Calculated properties

When interstitial W in gallium arsenide GaAs (charge +1, spin 1/2, about C3v symmetry, nucleus: W with 4 Ga at 2.57 to 2.74 Å and 6 As at 2.78 to 2.89 Å, part of the defect and with the most spin) is calculated with HSE06 (remark: transition-metal guests' couplings missed their lab check; the orbital term is left out, and may be large; the isotropic part lacks core polarization; in a test radical the isotropic part was over 25% off the all-electron value), the anisotropic ¹⁸³W hyperfine coupling constant b (A∥ = a + 2b) is 16.8 MHz.
We ran LAK on r²SCAN geometries on an O atom (bonded to 3 Ga; 2.92 Å from the defect) at interstitial H (charge +1; as a hydroxyl; nearest metals Ga at 2.3 Å, Ga at 2.5 Å, Ga at 2.5 Å, Ga at 2.9 Å and Zn at 3.0 Å) in amorphous indium gallium zinc oxide with an atomic ratio of In:Ga:Zn = 2:3:1 (remark: such values missed their lab check; a learned potential made the glass; includes a lasting rearrangement of the glass) and found that its electric quadrupole coupling constant C_Q of the O-17 nucleus is 5.61 MHz.
We ran r2SCAN on an O atom (bonded to 3 In and 1 Zn; 3.67 Å from the defect) at an O vacancy holding one H (charge -1; as H on metal; the missing O was bonded to 1 In and 3 Zn; nearest metals Zn at 1.8 Å, Zn at 2.0 Å, Zn at 2.2 Å, In at 2.7 Å and Zn at 3.0 Å) in amorphous In-Zn oxide (In:Zn = 1:5) (remark: such values missed their lab check; a learned potential made the glass; it may ionize in a larger cell; metals trap two of the electrons, and in HSE06 such forms are almost never as stable as charge +1; includes a lasting rearrangement of the glass) and found that its electric quadrupole coupling constant C_Q of the O-17 nucleus is -2.26 MHz and its asymmetry η<sub>Q</sub> of the quadrupole coupling tensor is 0.26.
We ran HSE06 ΔSCF on r²SCAN geometries on an O atom (neighbours In at 2.06 Å (which has 6 O), Zn at 2.12 Å (5 O), Zn at 2.17 Å (5 O), In at 2.19 Å (4 O); H at 2.17 Å; 2.17 Å from the defect) at an O vacancy with one H 2.3 Å away (charge -1; as H on metal; the missing O was bonded to 3 In and 1 Ga; the metals nearest to the vacant site are Ga at 1.8 Å, In at 2.1 Å, In at 2.3 Å, In at 2.7 Å and Zn at 3.0 Å) in amorphous indium gallium zinc oxide with an atomic ratio of In:Ga:Zn = 3:1:2 (remark: not checked against measurements; a learned potential made the glass; the structure isn't a minimum in HSE06; it may ionize in a larger cell; metals trap two of the electrons, and in HSE06 such forms are almost never as stable as charge +1; without the cell's charged background, about 0.2 eV higher per unit of positive charge) and found that its E<sub>B</sub>(O 1s) − ⟨E<sub>B</sub>(O 1s, defect-free film)⟩ is -1.01 eV.